r²SCAN run on Ga3AlN3P (R3m), Cm order with 50% unlike pairs finished: energy per atom referenced to the R3m atomic arrangement = 0.002 meV per atom